First-principles data

compound  symmetry  case  functional  remark  result
NbCo2Al  P4/mmm  -  DFT (PBE)  doubtful: it includes the strain energy of another functional's geometry  formation energy -0.24 eV/atom
Sr2MnBiO6  Fm-3m  -  DFT (PBEsol)  -  density of states within about 0.2 eV of the Fermi level 0.134 states/eV per atom; spin polarisation near the Fermi level -8.58 %; largest spin moment on one atom 2.835 μB
wurtzite AlN  -  +1% uniaxial strain along [1-100], other dimensions held  DFT (PBEsol)  -  mean distance to the nearest neighbour 1.898 Å; shortest distance from Al to its first shell of neighbours 1.898 Å; longest distance from Al to its first shell of neighbours 1.908 Å
ordered K0.75Na0.25CuMoN2  I-4m2  -  DFT (PBE)  -  lattice constant a 7.299 Å; lattice constant c 12.40 Å; density 4.475 g/cm³; mean distance to the nearest neighbour 2.155 Å; shortest distance from N to its first shell of neighbours 1.957 Å